Computed values

Cs2TlBiBr6 (Fm-3m), +1.5% biaxial strain in the (001) plane by PET-OMat-S (machine-learned potential) -> strain energy Es 1.986 meV per atom, average in-plane stress (σxx + σyy)/2 (tensile > 0) 0.458 GPa
ordered AgIn0.5Ga0.5Te2 (Fmm2), +2.4% uniaxial strain along [010] by PET-OMAD-S (machine-learned potential) -> strain energy Es 2.595 meV per atom, uniaxial stress (tension positive) 1.054 GPa
ScLuO3 (P3m1), +2.4% biaxial strain in the (0001) plane by DFT-PBEsol -> strain energy Es 12.26 meV per atom, average in-plane stress (σxx + σyy)/2 (tensile > 0) 7.085 GPa
SiO2 (Ima2), +3% shear strain between [001] and [100] by PET-OMAD-S (machine-learned potential) -> strain energy Es 0.982 meV per atom, shear stress τ 0.557 GPa
hexagonal-diamond Ge, +2.4% biaxial strain in the (0001) plane by LAK -> strain energy Es 13.60 meV per atom, average in-plane stress (σxx + σyy)/2 (tensile > 0) 3.533 GPa
Hg2MgSTe2 (Imm2), +1% uniaxial strain along [100] by DFT-PBEsol -> strain energy Es 0.392 meV per atom, uniaxial stress (tension positive) 0.399 GPa
zinc-blende InAs (F-43m), -1% uniaxial strain along [001] by PBE+D3 -> strain energy Es 0.491 meV per atom, uniaxial stress (tension positive) -0.371 GPa
ordered MgSn0.5Si0.5N2 (I-4), -0.75% uniaxial strain along [100] by DFT (LDA) -> strain energy Es 0.299 meV per atom, uniaxial stress (tension positive) -0.988 GPa
cubic perovskite BaTiO3, +1.2% biaxial strain in the (111) plane by rSCAN -> strain energy Es 4.343 meV per atom, average in-plane stress (σxx + σyy)/2 (tensile > 0) 4.712 GPa
SnO, sheet, +1.6% uniaxial strain in its plane, at right angles to a shortest lattice vector by PET-OMat-S (machine-learned potential) -> strain energy Es -0.021 meV per atom, in-plane uniaxial stress (+ tensile, − compressive) 0.023 N/m
ordered Ge0.75Si0.25 (P3m1), +1.2% uniaxial strain along [1-100] by DFT-PBEsol -> strain energy Es 1.102 meV per atom, uniaxial stress (tension positive) 1.504 GPa
Ni2GeSi (Pmn21), -1.2% uniaxial strain along [100] by SevenNet-0 (machine-learned potential) -> strain energy Es 0.140 meV per atom, uniaxial stress (tension positive) -0.267 GPa